Computed values

formula & symmetry & theory & E_f [eV per atom] \\
\hline
AuZnGaSe3 & Cm, monoclinic & PET-MAD-S 1.6 (machine-learned potential) & -0.52 \\
BaVNiSb2 & I-4m2, tetragonal & r2SCAN meta-GGA & -0.56 \\
VNb & Cmmm & PET-OMAD-S (machine-learned potential) & 0.08 \\
MoNi & Pmma, orthorhombic & r2SCAN meta-GGA & 0.02 \\